cubic KBaBi2O6 (Fm-3m, no. 225); r²SCAN+rVV10; bulk modulus K 129 GPa
InSe (Pbca); r²SCAN+rVV10; magnetization M 0.00 μB/atom
molybdenite (MoS2) (P6_3/mmc, no. 194), carriers: electrons; PBEsol, with HSE06's band energies; electron mobility μe along the most favorable axis, from full electron–phonon matrix elements 150 cm²/(V s); μe ⊥ c (tetragonal, trigonal or hexagonal) 150 cm²/(V s); mobility of electrons along the unique axis c of a uniaxial crystal 27 cm²/(V s); product of the electron mobility and the 3/2 power of the relative DOS effective mass 580 cm²/(V s); electron momentum relaxation time 43 fs; n-type Seebeck coefficient magnitude predicted by that model for 10¹⁸ carriers/cm³ 570 μV K⁻¹
triclinic C7H12 (P-1, no. 2), (120) slab; r²SCAN+rVV10; valence band maximum below the vacuum level 5.19 eV